DFT results

## O vacancy with 2 added F atoms near the amorphous HfO₂/amorphous In₂O₃ interface, 6.5 Å into the a-In₂O₃ from interface 1
HISS results
remark: one site in one model; a lower structure may be missing; not checked against measurements
total detachment energy of 2 F to free atoms, Fermi level at the valence band edge of amorphous In₂O₃: 5.09 eV
binding energy of 2 F relative to free atoms (positive = bound), with the Fermi level at midgap of amorphous In₂O₃: 6.65 eV
binding energy of 2 F relative to free atoms (positive = bound), with the Fermi level at the conduction band minimum of amorphous In₂O₃: 9.61 eV

## monoclinic HfO2 (P21/c), N on O's site, threefold O site, charge -1, no free-carrier scattering, 1e20 defects/cm³
HSE06 (partly with r²SCAN force constants) + T-matrix and Boltzmann transport results
remark: the same calculation in r2SCAN missed its lab check on dopants that give free carriers; the defect's scattering is probably a little low; the host's anharmonic force constants fit less well than usual
mean phonon scattering rate at 1.5 THz due solely to defect-induced IFC changes: 0.20 ns⁻¹
mean phonon scattering rate at 2 THz due solely to defect-induced IFC changes: 0.86 ns⁻¹
mean phonon scattering rate at 3 THz due solely to defect-induced IFC changes: 12 ns⁻¹
mean phonon scattering rate at 4 THz due solely to defect-induced IFC changes: 15 ns⁻¹
mean phonon scattering rate at 6 THz due solely to defect-induced IFC changes: 15 ns⁻¹
mean phonon scattering rate at 8 THz due solely to defect-induced IFC changes: 22 ns⁻¹

## ZrN (zirconium nitride) (Fm3̄m), cobalt diffusion via vacancies, substitutional on the Zr site, paired with V_Zr
optB86b-vdW on r²SCAN geometries results
remark: the same calculation in r2SCAN missed its lab check
activation energy for diffusion with a frozen-in vacancy concentration: 2.58 eV

## atomic O adsorbed on Co(0001), with a full layer of H in fcc hollows, coverage 1.19 per nm²
RPBE results
remark: not checked against measurements; at best metastable, as a reacted form is lower in r2SCAN+rVV10; a bond of the surface opens
adsorption energy, defined as E(adsorbate/surface) − E(surface) − E(free adsorbate): -3.80 eV
adsorption energy using one-half the total energy of free O₂ as the zero: -0.90 eV